First-principles data

## alpha-Al2O3, Ni interstitial defect, charge -1, spin 1/2, about C1 symmetry, nucleus: O with 3 Al at 1.82 to 1.90 Å and 1 Ni at 1.97 Å, 1.97 Å from the atom with the most spin
r2SCAN on HSE06 geometries results
remark: this charge is never the stable one
quadrupole coupling eQVzz/h of ¹⁷O: 2.42 MHz
net spin on the atom (in its Voronoi cell): 0.133 electrons